crystal	symmetry	theory	result
Ag2SrBaAs2	P-3m1, no. 164	r²SCAN+rVV10	electrons per atom (filled shells, As 4p) 4.6; band centre from the valence band top (filled shells, As 4p) -2.58 eV
GaAu6Ba2Si2	R-3m, no. 166	r²SCAN	electrons per atom (filled shells, Ba 5p) 6.0; band centre from the Fermi level (filled shells, Ba 5p) -14.36 eV; electrons per atom (filled shells, Au 5d) 9.7; band centre from the Fermi level (filled shells, Au 5d) -4.98 eV; electrons per atom (filled shells, Ga 4s) 1.5; band centre from the Fermi level (filled shells, Ga 4s) -6.71 eV
HfCuGa5	P4/mmm	r²SCAN	electrons per atom (filled shells, Hf 5d) 3.3; band centre from the Fermi level (filled shells, Hf 5d) -3.28 eV; electrons per atom (filled shells, Cu 3d) 9.6; band centre from the Fermi level (filled shells, Cu 3d) -4.41 eV; electrons per atom (filled shells, Ga 4s) 1.1; band centre from the Fermi level (filled shells, Ga 4s) -6.90 eV
AuPd9Ca3B2	P-3m1, no. 164	r²SCAN	electrons per atom (filled shells, Pd 4d) 9.4; band centre from the Fermi level (filled shells, Pd 4d) -2.96 eV; electrons per atom (filled shells, Au 5d) 9.7; band centre from the Fermi level (filled shells, Au 5d) -4.37 eV; electrons per atom (filled shells, B 2p) 2.4; band centre from the Fermi level (filled shells, B 2p) -4.64 eV
C9H7NO2	P21	r²SCAN+rVV10	electrons per atom (filled shells, C 2p) 2.7; band centre from the valence band top (filled shells, C 2p) -4.57 eV; electrons per atom (filled shells, H 1s) 0.7; band centre from the valence band top (filled shells, H 1s) -4.97 eV; electrons per atom (filled shells, O 2p) 4.6; band centre from the valence band top (filled shells, O 2p) -3.07 eV
Ru5CoNb2B2	P4/mbm, no. 127	r²SCAN	electrons per atom (filled shells, B 2p) 2.5; band centre from the Fermi level (filled shells, B 2p) -4.57 eV
NiB	P212121, no. 19	r²SCAN	electrons per atom (filled shells, Ni 3d) 8.7; band centre from the Fermi level (filled shells, Ni 3d) -2.84 eV; electrons per atom (filled shells, B 2p) 2.7; band centre from the Fermi level (filled shells, B 2p) -6.06 eV
MgGeO3	Pmma, no. 51	r²SCAN	electrons per atom (filled shells, Ge 4s) 0.5; band centre from the valence band top (filled shells, Ge 4s) -7.61 eV; electrons per atom (filled shells, Ge 4p) 1.0; band centre from the valence band top (filled shells, Ge 4p) -4.57 eV; electrons per atom (filled shells, O 2p) 5.2; band centre from the valence band top (filled shells, O 2p) -2.81 eV
BiLa2N	P4/nmm, no. 129	r²SCAN+rVV10	electrons per atom (filled shells, Bi 6p) 3.8; band centre from the Fermi level (filled shells, Bi 6p) -1.47 eV; electrons per atom (filled shells, N 2p) 3.9; band centre from the Fermi level (filled shells, N 2p) -2.47 eV
CsMgFe2I8	P1	r²SCAN+U+rVV10	electrons per atom (filled shells, Cs 5p) 6.0; band centre from the valence band top (filled shells, Cs 5p) -7.80 eV; electrons per atom (filled shells, Fe 3d) 6.2; band centre from the valence band top (filled shells, Fe 3d) -4.89 eV; electrons per atom (filled shells, I 5p) 5.5; band centre from the valence band top (filled shells, I 5p) -1.85 eV
Ca5SiO12As2	P212121, no. 19	r²SCAN	electrons per atom (filled shells, O 2p) 5.2; band centre from the valence band top (filled shells, O 2p) -2.13 eV
PdCo6Ti5	Cmmm, no. 65	r²SCAN	electrons per atom (filled shells, Ti 3d) 3.0; band centre from the Fermi level (filled shells, Ti 3d) -2.32 eV; electrons per atom (filled shells, Co 3d) 7.8; band centre from the Fermi level (filled shells, Co 3d) -2.48 eV; electrons per atom (filled shells, Pd 4d) 9.3; band centre from the Fermi level (filled shells, Pd 4d) -3.63 eV
AgMn4S8	F-43m	r²SCAN	electrons per atom (filled shells, Ag 4d) 9.6; band centre from the Fermi level (filled shells, Ag 4d) -4.39 eV; electrons per atom (filled shells, Mn 3d) 5.2; band centre from the Fermi level (filled shells, Mn 3d) -3.99 eV; electrons per atom (filled shells, S 3p) 4.7; band centre from the Fermi level (filled shells, S 3p) -3.71 eV
HfCs4Te4	I-42m, no. 121	r²SCAN+rVV10	electrons per atom (filled shells, Cs 5p) 6.0; band centre from the valence band top (filled shells, Cs 5p) -8.25 eV; electrons per atom (filled shells, Hf 5d) 2.8; electrons per atom (filled shells, Te 5s) 1.8; band centre from the valence band top (filled shells, Te 5s) -9.55 eV; electrons per atom (filled shells, Te 5p) 4.9
In3NaI8	C2/m, no. 12	r²SCAN+rVV10	electrons per atom (filled shells, In 5s) 1.3; band centre from the valence band top (filled shells, In 5s) -4.33 eV; electrons per atom (filled shells, In 5p) 1.4; electrons per atom (filled shells, I 5p) 5.3; band centre from the valence band top (filled shells, I 5p) -1.82 eV
TaGaPtO6	P42nm, no. 102	r²SCAN	electrons per atom (filled shells, Ta 5d) 2.3; band centre from the valence band top (filled shells, Ta 5d) -4.69 eV; electrons per atom (filled shells, O 2p) 4.9; band centre from the valence band top (filled shells, O 2p) -3.62 eV
Pd5YGe	P4/mmm, no. 123	r²SCAN	electrons per atom (filled shells, Ge 4p) 2.7; band centre from the Fermi level (filled shells, Ge 4p) -4.03 eV
Fe9CeSi4	I4/mcm, no. 140	r²SCAN	electrons per atom (filled shells, Ce 5d) 2.5; band centre from the Fermi level (filled shells, Ce 5d) -2.58 eV; electrons per atom (filled shells, Ce 4f) 1.1; band centre from the Fermi level (filled shells, Ce 4f) -0.45 eV; electrons per atom (filled shells, Fe 3d) 6.8; band centre from the Fermi level (filled shells, Fe 3d) -2.66 eV
K2Mn2Si3O9	Pc	r²SCAN+U	electrons per atom (filled shells, K 3p) 6.0; band centre from the valence band top (filled shells, K 3p) -13.26 eV; electrons per atom (filled shells, Mn 3d) 5.2; band centre from the valence band top (filled shells, Mn 3d) -2.23 eV; electrons per atom (filled shells, Si 3p) 0.9; band centre from the valence band top (filled shells, Si 3p) -5.68 eV
Fe8ZrMg3	R3m, no. 160	r²SCAN	electrons per atom (filled shells, Zr 4d) 3.4; band centre from the Fermi level (filled shells, Zr 4d) -2.11 eV; electrons per atom (filled shells, Fe 3d) 6.8; band centre from the Fermi level (filled shells, Fe 3d) -2.36 eV
ZnCuP2O7	P-1, no. 2	r²SCAN+U	electrons per atom (filled shells, Cu 3d) 9.2; band centre from the valence band top (filled shells, Cu 3d) -3.12 eV; electrons per atom (filled shells, Zn 3d) 10; band centre from the valence band top (filled shells, Zn 3d) -3.72 eV; electrons per atom (filled shells, P 3p) 1.1; band centre from the valence band top (filled shells, P 3p) -5.61 eV
La2ScHfP4	P2/m	r²SCAN	electrons per atom (filled shells, P 3p) 3.9; band centre from the Fermi level (filled shells, P 3p) -2.87 eV
MgTeF6	R-3, no. 148	r²SCAN	electrons per atom (filled shells, Te 5s) 1.8; band centre from the valence band top (filled shells, Te 5s) -7.62 eV; electrons per atom (filled shells, Te 5p) 1.3; band centre from the valence band top (filled shells, Te 5p) -6.07 eV; electrons per atom (filled shells, F 2p) 5.7; band centre from the valence band top (filled shells, F 2p) -3.64 eV
C28H32O4S2	P-1	r²SCAN+rVV10	electrons per atom (filled shells, C 2p) 2.8; band centre from the valence band top (filled shells, C 2p) -5.53 eV; electrons per atom (filled shells, H 1s) 0.7; band centre from the valence band top (filled shells, H 1s) -5.79 eV; electrons per atom (filled shells, O 2p) 4.2; band centre from the valence band top (filled shells, O 2p) -5.13 eV
Pd9TaZr2	P4/mmm, no. 123	r²SCAN	electrons per atom (filled shells, Zr 4d) 2.8; band centre from the Fermi level (filled shells, Zr 4d) -4.11 eV; electrons per atom (filled shells, Ta 5d) 3.7; band centre from the Fermi level (filled shells, Ta 5d) -3.83 eV; electrons per atom (filled shells, Pd 4d) 9.2; band centre from the Fermi level (filled shells, Pd 4d) -4.30 eV
Cu5Ni6Mn	P2/m, no. 10	r²SCAN	electrons per atom (filled shells, Mn 3d) 5.7; band centre from the Fermi level (filled shells, Mn 3d) -2.72 eV; electrons per atom (filled shells, Ni 3d) 8.9; band centre from the Fermi level (filled shells, Ni 3d) -1.65 eV; electrons per atom (filled shells, Cu 3d) 9.7; band centre from the Fermi level (filled shells, Cu 3d) -3.04 eV
Fe2CeGeO6	C2/m, no. 12	r²SCAN+U	electrons per atom (filled shells, Ce 5d) 1.5; band centre from the valence band top (filled shells, Ce 5d) -4.30 eV; electrons per atom (filled shells, Ce 4f) 0.9; band centre from the valence band top (filled shells, Ce 4f) -2.38 eV; electrons per atom (filled shells, Fe 3d) 6.2; band centre from the valence band top (filled shells, Fe 3d) -3.33 eV
Mn2LaSi3	Cmcm, no. 63	r²SCAN	electrons per atom (filled shells, La 5d) 2.4; band centre from the Fermi level (filled shells, La 5d) -2.87 eV; electrons per atom (filled shells, La 4f) 0.2; band centre from the Fermi level (filled shells, La 4f) -1.93 eV; electrons per atom (filled shells, Mn 3d) 6.0; band centre from the Fermi level (filled shells, Mn 3d) -2.29 eV
Ni3MnZrSc	R3m, no. 160	r²SCAN	electrons per atom (filled shells, Sc 3d) 1.9; band centre from the Fermi level (filled shells, Sc 3d) -2.19 eV; electrons per atom (filled shells, Zr 4d) 3.2; band centre from the Fermi level (filled shells, Zr 4d) -2.41 eV; electrons per atom (filled shells, Mn 3d) 5.7; band centre from the Fermi level (filled shells, Mn 3d) -2.72 eV
CoHPO3·H2O	Pca21, no. 29	r²SCAN+U+rVV10	electrons per atom (filled shells, Co 3d) 7.2; band centre from the valence band top (filled shells, Co 3d) -2.35 eV; electrons per atom (filled shells, H 1s) 0.6; band centre from the valence band top (filled shells, H 1s) -6.01 eV; electrons per atom (filled shells, P 3p) 1.4; band centre from the valence band top (filled shells, P 3p) -6.13 eV
Sn3Sb	P4/mmm, no. 123	r²SCAN+rVV10	electrons per atom (filled shells, Sb 5p) 3.3; band centre from the Fermi level (filled shells, Sb 5p) -2.89 eV
InRh4Mg2Ge	P4/mmm, no. 123	r²SCAN	electrons per atom (filled shells, Rh 4d) 8.6; band centre from the Fermi level (filled shells, Rh 4d) -2.49 eV; electrons per atom (filled shells, In 5s) 1.2; band centre from the Fermi level (filled shells, In 5s) -6.77 eV; electrons per atom (filled shells, In 5p) 2.4; band centre from the Fermi level (filled shells, In 5p) -3.61 eV